Relaxed structures from a DFT study of C on O's site next to Y on Al's site in Al2O3 (R-3c)

They can include metastable forms and reference structures, such as a clean host or a free molecule. Learned potentials proposed many of the starting structures, and made any amorphous part.

A periodic cell (Al75CO113Y, net moment 2 μB), relaxed in HSE06:
190
Lattice="4.7529 10.9763 -4.3267 7.1293 -9.6043 -4.3267 -11.8822 -1.372 -4.3267" pbc="T T T"
O -0.71 -1.454 -11.906
O 1.655 0.11 -11.896
O -0.931 1.38 -11.902
Al -0.002 0.023 -11.056
Al -2.278 -3.943 -10.995
Al 0.053 -2.703 -10.565
Al -2.384 1.386 -10.582
Al 2.4 1.364 -10.569
O 0.739 1.28 -9.757
O 0.926 4.115 -9.753
O -3.817 -4.082 -9.688
O 0.978 -4.071 -9.71
O 3.129 -2.843 -9.722
O -1.617 -2.717 -9.732
O 5.488 -1.263 -9.732
O -4.027 -1.245 -9.728
O 0.749 -1.229 -9.728
O -1.445 0.038 -9.732
O 3.306 -0.004 -9.721
O -4.028 1.264 -9.74
O 5.487 1.256 -9.728
O -1.659 2.859 -9.739
O 3.107 2.859 -9.749
O -3.839 4.118 -9.733
O -1.659 5.379 -9.729
O -1.457 -5.064 -9.636
Al -4.821 -5.43 -8.867
Al 2.391 -1.362 -8.881
Al 7.139 -1.374 -8.888
Al -2.374 -1.311 -8.884
Al -4.759 2.745 -8.9
Al -0.006 2.749 -8.911
Al 4.755 2.74 -8.895
Al -2.375 6.856 -8.892
Al 0.098 -5.437 -8.84
Al -4.819 -8.221 -8.419
Al -2.333 -4.055 -8.358
Al 2.403 -4.083 -8.405
Al -4.752 -0.006 -8.422
Al 0.011 0.009 -8.412
Al 4.76 0 -8.405
Al 9.516 0.02 -8.417
Al -2.387 4.115 -8.416
Al 2.377 4.111 -8.416
Al -4.736 8.213 -8.41
O -3.095 -8.313 -7.643
O -0.745 -6.754 -7.628
O -3.276 -5.505 -7.624
O 1.471 -5.475 -7.558
O -5.493 -4.222 -7.562
O 4.022 -4.224 -7.565
O -3.092 -2.61 -7.551
O 1.66 -2.616 -7.557
O 6.395 -2.631 -7.581
O -5.666 -1.383 -7.58
O 3.837 -1.366 -7.561
O -0.91 -1.348 -7.553
O 8.585 -1.304 -7.554
O -3.106 -0.102 -7.572
O 1.655 -0.106 -7.575
O 6.399 -0.108 -7.566
O -5.462 1.478 -7.582
O -0.732 1.485 -7.583
O 4.026 1.485 -7.578
O 8.775 1.496 -7.574
O -3.303 2.746 -7.574
O 1.454 2.734 -7.597
O 6.204 2.745 -7.577
O -5.483 4.006 -7.57
O -0.736 3.998 -7.604
O 4.022 4.003 -7.579
O 8.763 4.009 -7.568
O -3.105 5.597 -7.569
O 1.651 5.595 -7.59
O -7.785 5.656 -7.559
O -5.643 6.878 -7.557
O -0.921 6.851 -7.584
O -3.092 8.115 -7.567
O -0.909 -9.633 -7.527
O -5.51 -6.736 -7.534
O -0.695 -4.192 -7.489
Al -7.085 1.321 -6.762
Al 0.002 5.471 -6.772
Al -7.151 -6.856 -6.72
Al -2.371 -6.861 -6.726
Al 2.37 -6.869 -6.723
Al -4.747 -2.741 -6.723
Al 0.019 -2.713 -6.698
Al 4.754 -2.738 -6.725
Al -2.383 1.375 -6.734
Al 2.376 1.372 -6.74
Al 7.127 1.376 -6.732
Al -4.743 5.488 -6.726
Al 4.751 5.484 -6.728
Al -2.361 9.587 -6.712
Al -4.759 2.744 -6.256
Al -0.013 2.72 -6.277
Al 4.752 2.745 -6.254
Al -2.372 6.862 -6.254
Al 2.374 -9.614 -6.249
Al -4.769 -5.498 -6.242
Al 0.001 -5.46 -6.222
Al 4.735 -5.491 -6.248
Al -7.118 -1.385 -6.245
Al -2.366 -1.373 -6.24
Al 2.381 -1.365 -6.243
Al 7.135 -1.368 -6.246
Al 2.37 6.854 -6.241
Al 7.118 6.859 -6.243
Y -9.473 2.786 -5.925
O 0.697 4.202 -5.485
O 0.698 6.759 -5.454
O 3.078 -8.127 -5.406
O 0.906 -6.857 -5.418
O 5.593 -6.911 -5.431
O -1.649 -5.602 -5.414
O 3.091 -5.601 -5.406
O 7.546 -5.588 -5.39
O -8.778 -4.02 -5.401
O -4.017 -4.019 -5.422
O 0.738 -3.995 -5.378
O 5.437 -3.984 -5.403
O -6.199 -2.754 -5.407
O -1.449 -2.735 -5.387
O 3.285 -2.734 -5.398
O -8.768 -1.531 -5.398
O -4.007 -1.502 -5.401
O 0.732 -1.479 -5.398
O 5.482 -1.481 -5.406
O -6.313 0.068 -5.428
O -1.655 0.11 -5.408
O 3.105 0.108 -5.408
O -8.425 1.097 -5.379
O 0.91 1.348 -5.437
O -3.833 1.371 -5.412
O 5.671 1.376 -5.411
O -6.421 2.635 -5.415
O -1.659 2.622 -5.422
O 3.095 2.613 -5.433
O -4.033 4.224 -5.409
O 5.489 4.23 -5.43
O -1.482 5.469 -5.431
O 3.287 5.477 -5.411
O 5.475 6.75 -5.406
O 3.102 8.339 -5.4
O 0.924 9.606 -5.41
Al 4.719 -8.246 -4.572
Al -2.373 -4.116 -4.562
Al 2.377 -4.114 -4.555
Al -4.72 -0.021 -4.567
Al -0.008 -0.003 -4.569
Al 4.755 0 -4.569
Al -2.404 4.091 -4.575
Al 2.334 4.062 -4.602
Al 4.759 8.24 -4.56
Al -9.511 -0.08 -4.541
Al -0.085 5.456 -4.17
Al 2.368 -6.856 -4.083
Al -4.75 -2.752 -4.083
Al 0 -2.747 -4.067
Al 4.725 -2.734 -4.083
Al -7.097 1.314 -4.081
Al -2.389 1.366 -4.094
Al 2.364 1.352 -4.097
Al 4.741 5.49 -4.086
O -0.748 1.24 -3.256
O 4.032 1.236 -3.263
O -3.131 2.847 -3.258
O 1.576 2.814 -3.317
O -0.974 4.095 -3.278
O 3.886 4.07 -3.313
C 1.666 5.575 -3.313
O 1.644 -5.376 -3.244
O -0.924 -4.122 -3.239
O 3.82 -4.113 -3.24
O -3.102 -2.862 -3.247
O 1.646 -2.855 -3.229
O -5.471 -1.272 -3.237
O -0.729 -1.265 -3.236
O 4.023 -1.264 -3.238
O -3.296 -0.007 -3.246
O 1.451 -0.008 -3.241
O -5.475 1.251 -3.242
Al -2.377 -1.381 -2.4
Al 2.376 -1.378 -2.395
Al -0.058 2.728 -2.441
Al -0.001 -0.002 -1.923
O 0.923 -1.369 -1.076
O -1.652 -0.115 -1.082
O 0.73 1.5 -1.094

A periodic cell (Al75CO113Y, charge -1, net moment 1 μB), relaxed in HSE06:
190
Lattice="4.7529 10.9763 -4.3267 7.1293 -9.6043 -4.3267 -11.8822 -1.372 -4.3267" pbc="T T T"
O -0.713 -1.457 -11.909
O 1.655 0.108 -11.897
O -0.931 1.376 -11.899
Al 0 0.014 -11.058
Al 0.026 -2.723 -10.569
Al -2.381 1.383 -10.583
Al 2.393 1.37 -10.574
O 0.734 1.273 -9.754
O 0.925 4.115 -9.75
O -3.835 -4.074 -9.676
O 0.975 -4.078 -9.713
O 3.127 -2.841 -9.723
O -1.64 -2.737 -9.75
O 5.48 -1.252 -9.735
O -4.032 -1.244 -9.729
O 0.74 -1.241 -9.733
O -1.448 0.03 -9.735
O 3.298 0 -9.724
O -4.021 1.263 -9.741
O 5.482 1.261 -9.731
O -1.656 2.856 -9.739
O 3.107 2.86 -9.747
O -3.832 4.117 -9.733
O -1.657 5.379 -9.729
O -1.467 -5.087 -9.629
Al -4.808 -5.442 -8.873
Al 2.383 -1.363 -8.886
Al 7.135 -1.366 -8.891
Al -2.376 -1.326 -8.893
Al -4.754 2.742 -8.896
Al -0.005 2.75 -8.907
Al 4.752 2.743 -8.892
Al -2.373 6.854 -8.887
Al 0.087 -5.447 -8.843
Al -4.808 -8.226 -8.414
Al -2.34 -4.06 -8.385
Al 2.401 -4.088 -8.409
Al -4.745 -0.011 -8.422
Al 0.007 0.007 -8.416
Al 4.754 0.004 -8.405
Al 9.514 0.02 -8.418
Al -2.381 4.117 -8.414
Al 2.376 4.114 -8.416
Al -4.739 8.216 -8.409
O -3.097 -8.328 -7.617
O -0.731 -6.751 -7.601
O -3.284 -5.498 -7.607
O 1.471 -5.473 -7.558
O -5.494 -4.226 -7.558
O 4.016 -4.22 -7.561
O -3.09 -2.613 -7.553
O 1.656 -2.618 -7.561
O 6.349 -2.582 -7.579
O -5.662 -1.388 -7.579
O -0.91 -1.354 -7.56
O 3.824 -1.359 -7.562
O 8.567 -1.285 -7.561
O -3.098 -0.107 -7.575
O 1.65 -0.107 -7.579
O 6.389 -0.088 -7.567
O -5.43 1.465 -7.571
O -0.734 1.484 -7.585
O 4.022 1.486 -7.577
O 8.775 1.499 -7.576
O -3.293 2.747 -7.572
O 1.453 2.731 -7.607
O 6.205 2.745 -7.579
O -5.472 4.004 -7.571
O -0.738 4.001 -7.603
O 4.026 4.001 -7.586
O 8.764 4.01 -7.568
O -3.103 5.598 -7.566
O 1.652 5.599 -7.589
O -7.785 5.65 -7.567
O -0.925 6.848 -7.582
O -5.643 6.877 -7.558
O -3.094 8.116 -7.567
O -0.907 -9.631 -7.53
O -5.51 -6.741 -7.531
O -0.699 -4.192 -7.494
Al -7.062 1.302 -6.753
Al -7.147 -6.857 -6.719
Al -2.372 -6.859 -6.732
Al 2.37 -6.867 -6.725
Al -4.744 -2.746 -6.724
Al 0.015 -2.719 -6.703
Al 4.739 -2.73 -6.723
Al 9.545 -2.623 -6.734
Al -2.38 1.373 -6.733
Al 2.372 1.377 -6.739
Al 7.124 1.38 -6.732
Al -4.745 5.489 -6.727
Al 0.005 5.47 -6.736
Al 4.755 5.486 -6.73
Al -2.366 9.59 -6.713
Al 2.371 -9.611 -6.251
Al -4.751 2.746 -6.252
Al -0.009 2.725 -6.273
Al -4.764 -5.498 -6.245
Al -0.002 -5.465 -6.228
Al 4.739 -5.491 -6.249
Al -7.12 -1.392 -6.245
Al -2.366 -1.375 -6.247
Al 2.375 -1.363 -6.247
Al 7.124 -1.368 -6.249
Al 4.745 2.751 -6.245
Al 2.372 6.847 -6.235
Al -2.367 6.861 -6.247
Al 7.124 6.858 -6.243
Y -9.479 2.814 -6.083
O 0.905 1.334 -5.451
O 0.695 4.197 -5.503
O 3.33 5.474 -5.45
O 0.692 6.788 -5.478
O 3.079 -8.126 -5.407
O 0.911 -6.855 -5.416
O 5.592 -6.913 -5.428
O -1.65 -5.601 -5.412
O 3.094 -5.601 -5.406
O 7.57 -5.612 -5.367
O -8.774 -4.02 -5.401
O -4.018 -4.016 -5.418
O 0.739 -3.997 -5.384
O 5.441 -3.984 -5.401
O -6.199 -2.756 -5.405
O -1.449 -2.735 -5.392
O 3.282 -2.733 -5.399
O -8.771 -1.528 -5.398
O -4.007 -1.501 -5.404
O 0.73 -1.483 -5.402
O 5.473 -1.476 -5.399
O -6.314 0.062 -5.427
O -1.655 0.107 -5.411
O 3.105 0.105 -5.409
O -8.428 1.126 -5.374
O -3.827 1.368 -5.409
O 5.67 1.38 -5.405
O -6.396 2.631 -5.396
O -1.657 2.621 -5.419
O 3.087 2.616 -5.433
O -4.022 4.228 -5.408
O 5.516 4.229 -5.448
O -1.472 5.485 -5.408
O 5.49 6.752 -5.408
O 3.102 8.339 -5.401
O 0.922 9.614 -5.414
Al 4.721 -8.246 -4.571
Al -2.372 -4.115 -4.559
Al 2.377 -4.115 -4.557
Al -4.721 -0.022 -4.567
Al -0.009 -0.003 -4.569
Al 4.755 0.001 -4.564
Al -2.384 4.103 -4.57
Al 2.326 4.099 -4.578
Al 4.761 8.229 -4.56
Al -9.506 -0.061 -4.549
Al 2.368 -6.856 -4.084
Al -4.749 -2.757 -4.08
Al 0.002 -2.747 -4.072
Al 4.733 -2.737 -4.082
Al -7.105 1.327 -4.082
Al 2.368 1.346 -4.103
Al -2.39 1.369 -4.094
Al -0.053 5.506 -4.087
Al 4.736 5.47 -4.087
C 1.689 5.506 -3.37
O -3.098 -2.857 -3.255
O -0.754 1.233 -3.253
O 4.037 1.217 -3.257
O 1.557 2.748 -3.324
O -3.135 2.847 -3.258
O 3.996 3.996 -3.337
O -0.984 4.094 -3.262
O 1.648 -5.373 -3.249
O -0.918 -4.116 -3.249
O 3.823 -4.114 -3.241
O 1.649 -2.856 -3.234
O -5.472 -1.273 -3.238
O -0.73 -1.269 -3.238
O 4.023 -1.274 -3.234
O -3.297 -0.007 -3.247
O 1.45 -0.023 -3.247
O -5.476 1.249 -3.241
Al -2.379 -1.383 -2.401
Al 2.375 -1.381 -2.395
Al -0.056 2.722 -2.436
Al 0 -0.007 -1.924
O 0.924 -1.376 -1.078
O -1.652 -0.117 -1.082
O 0.724 1.483 -1.083

A periodic cell (Al75CO113Y, net moment 2 μB), relaxed in DD-r2SCAN (32.2% exact exchange):
190
Lattice="4.7188 10.8976 -4.2966 7.0782 -9.5354 -4.2966 -11.797 -1.3622 -4.2966" pbc="T T T"
O -0.706 -1.444 -11.825
O 1.642 0.107 -11.816
O -0.925 1.368 -11.821
Al -0.003 0.021 -10.981
Al -2.26 -3.913 -10.917
Al 0.053 -2.684 -10.494
Al -2.369 1.374 -10.511
Al 2.382 1.351 -10.499
O 3.107 -2.824 -9.656
O -1.606 -2.694 -9.666
O 5.448 -1.258 -9.666
O -3.998 -1.238 -9.663
O 0.744 -1.222 -9.663
O -1.436 0.037 -9.666
O 3.281 -0.006 -9.656
O 5.447 1.245 -9.662
O -3.999 1.254 -9.675
O 0.734 1.271 -9.692
O -1.648 2.836 -9.673
O 3.084 2.836 -9.686
O -3.814 4.086 -9.668
O 0.917 4.084 -9.689
O -1.648 5.339 -9.664
O -1.442 -5.02 -9.573
O -3.791 -4.053 -9.621
O 0.971 -4.042 -9.644
Al -0.007 2.727 -8.85
Al -4.79 -5.392 -8.808
Al 0.098 -5.398 -8.781
Al 2.373 -1.354 -8.821
Al 7.086 -1.367 -8.827
Al -2.358 -1.301 -8.823
Al -4.726 2.723 -8.839
Al 4.719 2.718 -8.835
Al -2.359 6.804 -8.832
Al -4.788 -8.164 -8.364
Al -4.719 -0.008 -8.367
Al 0.011 0.007 -8.356
Al 9.447 0.018 -8.361
Al -2.37 4.083 -8.36
Al 2.359 4.079 -8.361
Al -4.703 8.151 -8.354
Al 2.385 -4.056 -8.35
Al -2.316 -4.025 -8.303
Al 4.725 -0.002 -8.35
O -3.073 -8.251 -7.599
O -0.745 -6.709 -7.585
O -3.251 -5.47 -7.58
O -0.732 3.968 -7.553
O -0.902 -9.567 -7.476
O -5.473 -6.691 -7.484
O 1.459 -5.438 -7.508
O -5.454 -4.194 -7.512
O 3.991 -4.195 -7.515
O -3.071 -2.593 -7.5
O 1.646 -2.6 -7.507
O 6.347 -2.615 -7.531
O -5.625 -1.376 -7.53
O 3.81 -1.358 -7.511
O -0.904 -1.339 -7.502
O 8.523 -1.297 -7.503
O -3.085 -0.102 -7.521
O 1.642 -0.106 -7.524
O 6.352 -0.109 -7.515
O -5.424 1.465 -7.532
O -0.728 1.472 -7.533
O 3.995 1.471 -7.528
O 8.71 1.482 -7.524
O -3.279 2.724 -7.523
O 1.443 2.713 -7.547
O 6.159 2.723 -7.526
O -5.445 3.976 -7.519
O 3.991 3.972 -7.529
O 8.698 3.979 -7.518
O -7.731 5.614 -7.509
O -3.084 5.554 -7.519
O 1.638 5.552 -7.54
O -5.602 6.827 -7.506
O -0.915 6.799 -7.534
O -3.071 8.055 -7.516
O -0.691 -4.162 -7.439
Al -7.101 -6.809 -6.675
Al -2.356 -6.814 -6.68
Al 2.352 -6.822 -6.678
Al -4.713 -2.723 -6.678
Al 0.018 -2.694 -6.652
Al 4.718 -2.72 -6.68
Al -7.036 1.309 -6.718
Al -2.367 1.364 -6.688
Al 2.358 1.36 -6.693
Al 7.075 1.364 -6.686
Al -4.71 5.446 -6.68
Al 0.001 5.43 -6.725
Al 4.714 5.442 -6.681
Al -2.345 9.515 -6.666
Al 2.356 -9.548 -6.208
Al -4.737 -5.461 -6.202
Al 4.698 -5.453 -6.208
Al 0.001 -5.422 -6.182
Al -7.067 -1.378 -6.205
Al -2.349 -1.365 -6.2
Al 2.363 -1.357 -6.202
Al 7.083 -1.36 -6.206
Al -4.727 2.721 -6.216
Al -0.014 2.699 -6.236
Al 4.717 2.723 -6.214
Al -2.356 6.81 -6.214
Al 2.351 6.802 -6.201
Al 7.066 6.807 -6.203
Y -9.405 2.762 -5.863
O 3.054 -8.072 -5.371
O 5.548 -6.865 -5.396
O 0.896 -6.81 -5.384
O -1.638 -5.564 -5.381
O 3.067 -5.562 -5.37
O 7.481 -5.548 -5.357
O -8.715 -3.995 -5.365
O -3.988 -3.994 -5.388
O 5.395 -3.957 -5.367
O -6.155 -2.737 -5.372
O -1.44 -2.718 -5.352
O 3.259 -2.716 -5.362
O -8.705 -1.524 -5.363
O -3.978 -1.493 -5.365
O 0.727 -1.47 -5.362
O 5.442 -1.472 -5.371
O -6.264 0.063 -5.393
O -1.644 0.107 -5.372
O 3.082 0.104 -5.373
O 0.902 1.337 -5.4
O -3.807 1.359 -5.376
O 5.629 1.363 -5.375
O -6.377 2.614 -5.38
O -1.647 2.602 -5.387
O 3.073 2.592 -5.397
O -4.006 4.191 -5.374
O 0.692 4.169 -5.447
O 5.449 4.197 -5.394
O -1.474 5.428 -5.396
O 3.262 5.434 -5.375
O 0.692 6.708 -5.418
O 5.435 6.7 -5.37
O 3.079 8.276 -5.364
O 0.916 9.534 -5.374
O 0.732 -3.969 -5.343
O -8.362 1.075 -5.347
Al 2.318 4.029 -4.567
Al 4.683 -8.19 -4.541
Al -2.357 -4.088 -4.532
Al 2.359 -4.086 -4.525
Al -9.443 -0.085 -4.512
Al -4.686 -0.023 -4.537
Al -0.009 -0.005 -4.538
Al 4.72 -0.003 -4.539
Al -2.388 4.06 -4.545
Al 4.724 8.178 -4.53
Al 2.349 -6.808 -4.057
Al -4.717 -2.735 -4.058
Al 4.69 -2.717 -4.058
Al -7.045 1.3 -4.058
Al 2.347 1.34 -4.07
Al -2.372 1.354 -4.068
Al -0.088 5.414 -4.144
Al 4.706 5.448 -4.059
Al -0.001 -2.73 -4.041
O 1.565 2.791 -3.293
O 3.857 4.038 -3.289
O -0.97 4.063 -3.259
C 1.65 5.532 -3.284
O 1.629 -5.34 -3.223
O -0.917 -4.095 -3.219
O 3.792 -4.086 -3.22
O -3.081 -2.844 -3.226
O 1.632 -2.836 -3.209
O -5.433 -1.266 -3.216
O -0.725 -1.259 -3.216
O 3.993 -1.259 -3.217
O -3.272 -0.009 -3.225
O 1.441 -0.011 -3.221
O -5.437 1.24 -3.222
O -0.744 1.23 -3.235
O 4.004 1.223 -3.243
O -3.111 2.824 -3.238
Al -2.361 -1.373 -2.385
Al 2.358 -1.371 -2.38
Al -0.059 2.708 -2.426
Al -0.003 -0.004 -1.913
O 0.915 -1.362 -1.071
O -1.641 -0.116 -1.076
O 0.724 1.487 -1.089

A periodic cell (Al75CO113Y, charge -1, net moment 1 μB), relaxed in DD-r2SCAN (32.2% exact exchange):
190
Lattice="4.7188 10.8976 -4.2966 7.0782 -9.5354 -4.2966 -11.797 -1.3622 -4.2966" pbc="T T T"
O -0.709 -1.446 -11.829
O 1.642 0.105 -11.817
O -0.925 1.365 -11.818
Al -0.001 0.013 -10.982
Al 0.026 -2.704 -10.498
Al -2.365 1.372 -10.512
Al 2.375 1.358 -10.504
O 3.105 -2.821 -9.657
O -1.628 -2.713 -9.683
O -4.004 -1.236 -9.663
O 0.734 -1.233 -9.667
O 5.44 -1.245 -9.669
O -1.439 0.029 -9.668
O 3.273 -0.002 -9.658
O -3.993 1.253 -9.675
O 0.729 1.264 -9.689
O 5.442 1.251 -9.665
O -1.645 2.834 -9.673
O 3.084 2.837 -9.683
O -3.806 4.086 -9.667
O 0.916 4.084 -9.685
O -1.646 5.339 -9.662
O -1.452 -5.042 -9.566
O -3.808 -4.044 -9.608
O 0.968 -4.049 -9.646
Al -4.776 -5.403 -8.813
Al 0.086 -5.407 -8.783
Al 2.366 -1.354 -8.825
Al 7.082 -1.358 -8.83
Al -2.36 -1.315 -8.832
Al -4.721 2.721 -8.835
Al -0.006 2.729 -8.846
Al 4.717 2.722 -8.831
Al -2.357 6.803 -8.826
Al -4.777 -8.169 -8.358
Al 2.383 -4.06 -8.352
Al -4.712 -0.012 -8.366
Al 0.006 0.006 -8.359
Al 9.445 0.018 -8.362
Al -2.365 4.086 -8.358
Al 2.357 4.083 -8.36
Al -4.705 8.155 -8.354
Al -2.323 -4.03 -8.328
Al 4.719 0.002 -8.35
O -3.076 -8.267 -7.569
O -0.73 -6.705 -7.555
O -3.26 -5.462 -7.56
O 1.442 2.71 -7.555
O -0.734 3.971 -7.552
O -0.901 -9.564 -7.479
O -5.473 -6.695 -7.48
O 1.46 -5.435 -7.507
O -5.456 -4.197 -7.507
O 3.985 -4.191 -7.51
O -3.069 -2.595 -7.501
O 1.643 -2.601 -7.51
O 6.302 -2.566 -7.529
O -5.621 -1.38 -7.528
O 3.796 -1.351 -7.511
O -0.903 -1.345 -7.509
O 8.506 -1.277 -7.509
O -3.078 -0.107 -7.523
O 1.637 -0.106 -7.527
O 6.342 -0.088 -7.516
O -5.393 1.452 -7.52
O -0.73 1.472 -7.534
O 3.992 1.473 -7.527
O 8.71 1.486 -7.525
O -3.269 2.726 -7.521
O 6.159 2.724 -7.528
O -5.435 3.975 -7.52
O 3.995 3.971 -7.536
O 8.699 3.98 -7.516
O -7.73 5.61 -7.515
O -3.083 5.555 -7.515
O 1.639 5.556 -7.539
O -5.603 6.827 -7.506
O -0.918 6.798 -7.531
O -3.073 8.056 -7.516
O -0.695 -4.162 -7.443
Al -7.097 -6.81 -6.672
Al -2.356 -6.811 -6.686
Al 2.351 -6.819 -6.679
Al -4.71 -2.728 -6.678
Al 0.014 -2.7 -6.657
Al 4.704 -2.712 -6.677
Al 9.478 -2.602 -6.685
Al -7.013 1.29 -6.708
Al -2.363 1.362 -6.687
Al 2.354 1.366 -6.693
Al 7.072 1.369 -6.685
Al -4.712 5.448 -6.681
Al 0.004 5.43 -6.69
Al 4.719 5.445 -6.684
Al -2.349 9.519 -6.668
Al 2.352 -9.544 -6.21
Al -4.732 -5.46 -6.204
Al 4.703 -5.454 -6.208
Al -0.003 -5.426 -6.187
Al -7.07 -1.385 -6.204
Al -2.35 -1.366 -6.205
Al 2.357 -1.354 -6.206
Al 7.072 -1.359 -6.208
Al -4.719 2.725 -6.212
Al -0.01 2.704 -6.231
Al 4.71 2.73 -6.204
Al -2.35 6.81 -6.206
Al 2.354 6.795 -6.194
Al 7.071 6.806 -6.202
Y -9.412 2.792 -6.028
O 0.691 4.165 -5.465
O 3.055 -8.07 -5.371
O 5.547 -6.867 -5.393
O 0.901 -6.808 -5.381
O -1.639 -5.562 -5.377
O 3.07 -5.561 -5.37
O -8.712 -3.994 -5.365
O -3.989 -3.99 -5.383
O 5.399 -3.957 -5.365
O -6.156 -2.738 -5.369
O -1.44 -2.717 -5.356
O 3.256 -2.715 -5.363
O -8.708 -1.52 -5.362
O -3.979 -1.492 -5.367
O 0.724 -1.473 -5.365
O 5.433 -1.467 -5.363
O -6.267 0.058 -5.392
O -1.644 0.104 -5.374
O 3.082 0.102 -5.373
O 0.897 1.323 -5.414
O -3.802 1.357 -5.373
O 5.628 1.369 -5.369
O -6.353 2.611 -5.362
O -1.646 2.601 -5.383
O 3.065 2.596 -5.397
O -3.995 4.196 -5.372
O 5.476 4.197 -5.412
O -1.464 5.444 -5.373
O 3.304 5.433 -5.414
O 0.686 6.737 -5.44
O 5.45 6.703 -5.372
O 3.079 8.276 -5.365
O 0.913 9.543 -5.378
O 7.505 -5.572 -5.333
O 0.733 -3.97 -5.348
O -8.366 1.107 -5.341
Al 4.685 -8.189 -4.54
Al -2.356 -4.087 -4.528
Al 2.359 -4.087 -4.526
Al -9.439 -0.065 -4.519
Al -4.687 -0.023 -4.535
Al -0.01 -0.005 -4.538
Al 4.72 -0.001 -4.534
Al -2.369 4.072 -4.54
Al 2.311 4.067 -4.544
Al 4.726 8.169 -4.529
Al 2.35 -6.809 -4.058
Al -4.716 -2.739 -4.054
Al 4.697 -2.719 -4.057
Al -7.054 1.314 -4.058
Al 2.351 1.335 -4.077
Al -2.373 1.358 -4.068
Al 4.701 5.43 -4.06
Al -0.055 5.463 -4.062
Al 0 -2.729 -4.046
O 1.545 2.726 -3.301
O 3.967 3.964 -3.317
C 1.674 5.465 -3.34
O 1.634 -5.337 -3.229
O -0.912 -4.089 -3.228
O 3.795 -4.087 -3.22
O -3.077 -2.838 -3.233
O 1.635 -2.837 -3.213
O -5.434 -1.266 -3.217
O -0.726 -1.262 -3.217
O 3.993 -1.267 -3.213
O -3.273 -0.008 -3.226
O 1.44 -0.024 -3.226
O -5.438 1.239 -3.22
O -0.75 1.223 -3.232
O 4.008 1.205 -3.237
O -3.115 2.824 -3.238
O -0.979 4.062 -3.242
Al -2.363 -1.375 -2.385
Al 2.357 -1.373 -2.38
Al -0.058 2.702 -2.421
Al -0.002 -0.008 -1.913
O 0.915 -1.367 -1.072
O -1.642 -0.117 -1.076
O 0.718 1.471 -1.078
